PET-MAD-S 1.6 (machine-learned potential) run on SnGeSeTe (R3m) (remark: doubtful: it relaxed to a cell whose proportions differ from the given one's by over 8%; without LO-TO splitting) finished: highest optical phonon frequency at Γ = 177 cm-1
PET-OMat-S (machine-learned potential) run on Cu2FeAlO4 (P-3m1) (remark: without LO-TO splitting) finished: highest optical phonon frequency at Γ = 766 cm-1